Computed values

DFT (r2SCAN) run on Au2 Cr1 Pd1 (P4/mmm, no. 123) finished: elastic constant C13 = 136.3 GPa, elastic constant C33 = 183.4 GPa, elastic constant C44 = 71.15 GPa, largest spin moment on one atom = 3.892 μB, Poisson's ratio (Hill average) = 0.369, longitudinal speed of sound in a polycrystal = 3.811 km/s
DFT-PBEsol run on Co2ZnSi (P4/mmm) finished: elastic constant C13 = 178.7 GPa, elastic constant C33 = 224.0 GPa, elastic constant C44 = 137.4 GPa, Poisson's ratio (Hill average) = 0.305, longitudinal speed of sound in a polycrystal = 6.364 km/s, transverse speed of sound in a polycrystal = 3.369 km/s
DFT-PBEsol run on Co2 Fe2 Ni1 (R3m, no. 160) finished: elastic constant C13 = 115.7 GPa, elastic constant C33 = 405.8 GPa, elastic constant C44 = 62.95 GPa, largest spin moment on one atom = 2.430 μB, Poisson's ratio (Hill average) = 0.340, longitudinal speed of sound in a polycrystal = 5.718 km/s
DFT-PBEsol run on Mn1 Pd4 (I4/m, no. 87) (remark: not the ground state) finished: elastic constant C13 = 161.8 GPa, elastic constant C33 = 215.5 GPa, elastic constant C44 = 93.08 GPa, largest spin moment on one atom = 3.983 μB, Poisson's ratio (Hill average) = 0.355, longitudinal speed of sound in a polycrystal = 4.845 km/s
DFT (r2SCAN) run on Al3 Co2 Mn1 (P4/mmm, no. 123) (remark: doubtful) finished: elastic constant C13 = 85.04 GPa, elastic constant C33 = 210.7 GPa, elastic constant C44 = 144.2 GPa, largest spin moment on one atom = 2.874 μB, Poisson's ratio (Hill average) = 0.181, longitudinal speed of sound in a polycrystal = 6.676 km/s
DFT (r2SCAN) run on N1 Ti1 V1 (P3m1, no. 156) finished: elastic constant C13 = 107.0 GPa, elastic constant C33 = 470.4 GPa, elastic constant C44 = 97.77 GPa, Poisson's ratio (Hill average) = 0.265, longitudinal speed of sound in a polycrystal = 8.476 km/s, transverse speed of sound in a polycrystal = 4.796 km/s
DFT-PBEsol run on Co2Pt4AuCu (P4mm) finished: elastic constant C13 = 194.0 GPa, elastic constant C33 = 290.3 GPa, elastic constant C44 = 86.97 GPa, largest spin moment on one atom = 1.957 μB, Poisson's ratio (Hill average) = 0.346
DFT (r2SCAN) run on Co1 Cu2 Pt2 (R-3m, no. 166) finished: elastic constant C13 = 126.5 GPa, elastic constant C33 = 331.5 GPa, elastic constant C44 = 60.52 GPa, largest spin moment on one atom = 2.093 μB, Poisson's ratio (Hill average) = 0.323, longitudinal speed of sound in a polycrystal = 4.660 km/s
DFT-PBEsol run on Co3 Cu2 (R-3m, no. 166) finished: elastic constant C13 = 106.9 GPa, elastic constant C33 = 371.2 GPa, elastic constant C44 = 76.09 GPa, largest spin moment on one atom = 1.624 μB, Poisson's ratio (Hill average) = 0.300, longitudinal speed of sound in a polycrystal = 5.955 km/s
DFT-PBEsol run on Co1 O6 Pt2 (P-31m, no. 162) finished: elastic constant C13 = 105.1 GPa, elastic constant C33 = 171.7 GPa, elastic constant C44 = 79.45 GPa, largest spin moment on one atom = 2.339 μB, Poisson's ratio (Hill average) = 0.309, longitudinal speed of sound in a polycrystal = 4.924 km/s
DFT-PBEsol run on CrMn2Al (P4/mmm) finished: elastic constant C13 = 156.8 GPa, elastic constant C33 = 331.2 GPa, elastic constant C44 = 114.9 GPa, largest spin moment on one atom = 0.666 μB, Poisson's ratio (Hill average) = 0.276
DFT-PBEsol run on Ir2 Ta1 Zr1 (P4/mmm, no. 123) finished: elastic constant C13 = 194.8 GPa, elastic constant C33 = 405.4 GPa, elastic constant C44 = 86.63 GPa, Poisson's ratio (Hill average) = 0.351, longitudinal speed of sound in a polycrystal = 4.529 km/s, transverse speed of sound in a polycrystal = 2.169 km/s
DFT-PBEsol run on FeNbGe2 (P4/nmm) finished: elastic constant C13 = 112.1 GPa, elastic constant C33 = 230.8 GPa, elastic constant C44 = 104.2 GPa, largest spin moment on one atom = 2.482 μB, Poisson's ratio (Hill average) = 0.280, longitudinal speed of sound in a polycrystal = 5.796 km/s
DFT (r2SCAN) run on Fe4 Ru1 V5 (P4/mmm, no. 123) (remark: doubtful) finished: elastic constant C13 = 67.49 GPa, elastic constant C33 = 244.1 GPa, elastic constant C44 = 99.45 GPa, largest spin moment on one atom = 2.417 μB, Poisson's ratio (Hill average) = 0.202, longitudinal speed of sound in a polycrystal = 5.890 km/s
DFT-PBEsol run on Co1 Fe13 Ir2 (P4/mmm, no. 123) finished: elastic constant C13 = 162.1 GPa, elastic constant C33 = 273.3 GPa, elastic constant C44 = 127.9 GPa, highest zone-centre vibration of the computed cell = 326.3 cm⁻¹, largest spin moment on one atom = 2.543 μB, energy of mixing from Fe13Ir3 and Fe13Co3 in the P4/mmm structure = -1.123 meV/atom